Simulation summary

[DFT-r2SCAN] CaZn2Sn2 (space group C2/m, #12): permittivity at 633 nm (ε1) = 0.85, permittivity at 633 nm (ε2) = 35
[DFT-r2SCAN] ZrTiAs2 (space group P63mc, #186): permittivity at 633 nm (ε1) = -0.72, permittivity at 633 nm (ε2) = 16
[DFT-r2SCAN] CaPd6Ga12 (space group R-3m, #166): permittivity at 633 nm (ε1) = -7.7, permittivity at 633 nm (ε2) = 32
[DFT-r2SCAN] Li12Mg3Si4 (space group I-43d, #220): permittivity at 633 nm (ε1) = 13, permittivity at 633 nm (ε2) = 24
[r²SCAN+rVV10] La6Ir2Se3S (space group C2/m, #12): permittivity at 633 nm (ε1) = 5.5, permittivity at 633 nm (ε2) = 2.8
[DFT-r2SCAN] La5Ag4Au (space group P4/mmm, #123): permittivity at 633 nm (ε1) = -2.6, permittivity at 633 nm (ε2) = 13
[DFT-r2SCAN] Cu3Ga7 (space group Im-3m, #229): permittivity at 633 nm (ε1) = -25, permittivity at 633 nm (ε2) = 26
[DFT-r2SCAN] A15 vanadium-gallium: permittivity at 633 nm (ε1) = 7.2, permittivity at 633 nm (ε2) = 28
[DFT-r2SCAN] CaGa2Al6 (space group P4/mmm): permittivity at 633 nm (ε1) = -18, permittivity at 633 nm (ε2) = 43
[DFT-r2SCAN] YZrZn10 (space group Pmmm, #47): permittivity at 633 nm (ε1) = 5.7, permittivity at 633 nm (ε2) = 21
[DFT-r2SCAN] Sr2AuZn (space group Amm2, #38): permittivity at 633 nm (ε1) = -9.2, permittivity at 633 nm (ε2) = 6.9
[DFT-r2SCAN] Sc4GaC2Sb (space group P-6m2): permittivity at 633 nm (ε1) = -1.5, permittivity at 633 nm (ε2) = 15
[DFT-r2SCAN] Ca6Mg7 (space group R-3m, #166): permittivity at 633 nm (ε1) = -13, permittivity at 633 nm (ε2) = 4.2
[r²SCAN+rVV10] La3PtNTe (space group P21/m, #11): permittivity at 633 nm (ε1) = 5.6, permittivity at 633 nm (ε2) = 3.4
[DFT-r2SCAN] Sr2Mg2Pd (space group C2/c, #15): permittivity at 633 nm (ε1) = -9.6, permittivity at 633 nm (ε2) = 8.7
[DFT-r2SCAN] Zr5Sn3Sb (space group P63/mcm, #193): permittivity at 633 nm (ε1) = 0.78, permittivity at 633 nm (ε2) = 19
[DFT-r2SCAN] ZrTa2P (space group Cmcm, #63): permittivity at 633 nm (ε1) = 3.2, permittivity at 633 nm (ε2) = 23
[DFT-r2SCAN] La2AlGe2 (space group C2/m, #12): permittivity at 633 nm (ε1) = 5.9, permittivity at 633 nm (ε2) = 19
[DFT-r2SCAN] Mg5In2Sn (space group I4/mmm, #139): permittivity at 633 nm (ε1) = -25, permittivity at 633 nm (ε2) = 26
[DFT-r2SCAN] Mg3Pd2Al9 (space group Immm, #71): permittivity at 633 nm (ε1) = -12, permittivity at 633 nm (ε2) = 39
[DFT-r2SCAN] Sr2PdAuP2 (space group P-6m2, #187): permittivity at 633 nm (ε1) = 7.7, permittivity at 633 nm (ε2) = 5.7
[DFT-r2SCAN] Nb2V3Ni (space group R-3m, #166): permittivity at 633 nm (ε1) = 0.71, permittivity at 633 nm (ε2) = 34
[DFT-r2SCAN] Pd6AlSn2 (space group P-62m, #189): permittivity at 633 nm (ε1) = 5.7, permittivity at 633 nm (ε2) = 21
[DFT-r2SCAN] BaLa2Ag (space group P4mm, #99): permittivity at 633 nm (ε1) = -8.4, permittivity at 633 nm (ε2) = 15